## α-cristobalite SiO₂(101) with a single-silanol density of 4.9 nm⁻², band of the torsion of OH2 bonded to La (mixed with the torsion of OH bonded to Si; one mode per cell) at the reacting site before the step La-O-H* + HfCl4 → La-O-HfCl3* + HCl (earlier: LaCp3 binds at O-H and loses Cp as CpH, then H2O replaces the grafted group's Cp with OH, releasing CpH (twice)), A_cell = 1.6 nm²
DFT (PBEsol) results
remark: such values missed their lab check in r2SCAN+rVV10; other bonds also changed, which the equation doesn't show; less sure, as it couples to atoms that were held
harmonic wavenumber: 481 cm-1

## interstitial C near the interface between nitrided SiO₂ and the polar faces of 4H-SiC, 0.4 Å into the 4H-SiC from interface 1, the Si face, (0001), of 4H-SiC against nitrided SiO2, bonded to 4 Si at charge +2, bonded to 4 Si at charge -2
TASK results
remark: one site in one model; the defect moves or rebonds away from this site; a charge may be bound only by the small cell; its depth differs with its charge; the same calculation in HSE06 missed its lab check
effective correlation energy U (charge +1): 0.64 eV

## amorphous In-Zn oxide (In:Zn = 1:3), O atom (bonded to 1 In and 3 Zn; 3.35 Å from the defect) at interstitial H (charge +1; as a hydroxyl; nearest metals Zn at 2.4 Å, In at 2.5 Å, Zn at 2.5 Å, In at 2.6 Å and Zn at 3.0 Å)
DFT (r2SCAN) results
remark: such values missed their lab check; a learned potential made the glass
quadrupole coupling C_Q of ¹⁷O: 0.98 MHz
field-gradient asymmetry η: 0.60

## Si₂H₆* splitting into 2 SiH₃* on Si-terminated NbSi₂(101̄2) precovered with 13.7 Si per nm², lateral cell area: 1.53 nm²
rev-vdW-DF2 results
remark: the layer has a lower arrangement that the search missed
Si-Si distance in the transition state (breaking bond): 2.62 Å
magnitude of the transition state's imaginary frequency (rigid slab): 305 cm-1
net Bader charge on the adsorbate in the transition state: 0.05 e
zero-point correction to the forward barrier: -0.05 eV

## β-Si₃N₄(0001) with a mixed termination of 6.0 NH₂ nm⁻² and 6.0 NH nm⁻², etch step (*N)2SiF2 + PF3(g) → (*N)SiF3 + *N(PF2) (PF3 breaking the Si-N back bond; once the site has reacted with 1 HF; the site also has a dative bond to *NH2), 1.50 nm² slab model
transition-state theory on rev-vdW-DF2//r2SCAN+rVV10 results
remark: r2SCAN+rVV10 missed its lab check on barriers; other bonds change too
log10 of the rate of crossing the barrier in s⁻¹ (from the gas at 1 Torr, per free site, 25 °C): -30.7
log10 of the rate of crossing the barrier in s⁻¹ (from the gas at 1 Torr, per free site, 250 °C): -17.3
log10 of the rate of crossing the barrier in s⁻¹ (from the gas at 1 Torr, per free site, 600 °C): -9.9
log10 of the rate constant of crossing the barrier in s⁻¹ (from the adsorbed state, 25 °C): -25.9
log10 of the rate constant of crossing the barrier in s⁻¹ (from the adsorbed state, 250 °C): -10.1
log10 of the rate constant of crossing the barrier in s⁻¹ (from the adsorbed state, 600 °C): -1.6

## Fd-3m diamond doped to a level of 1.4×10²¹/cm³ by replacing 0.781% of its C with Ga, ordered array of charge-neutral dopants, undoped r2SCAN cell parameters, dopant point group -43m
DFT (r2SCAN) results
remark: not checked against measurements
mean nearest-neighbor distance of Ga: 1.784 Å
displacement of Ga from the lattice site: 0.00 Å
magnetic moment per dopant: 0.75 μB
mean nearest-neighbor distance of the replaced atom in the undoped host: 1.541 Å

## F-43m AlP host with tellurium incorporated at 3.12% of the phosphorus lattice positions (7.6×10²⁰ cm⁻³), without spin-orbit coupling, periodic arrangement of neutral dopant atoms, undoped bulk r2SCAN cell dimensions
DFT (r2SCAN) results
remark: not checked against measurements
number of free electrons per dopant: 1

## alpha-Al₂O₃ in R3̄c, germanium substituting for aluminum, M_tot = 1 μ_B at q = -2, M_tot = 0 μ_B at q = -3
hybrid DFT (HSE06) results
remark: one charge is never the lowest (negative U)
transition level above valence band (-2/-3): 7.75 eV
transition level below conduction band (-2/-3): 0.37 eV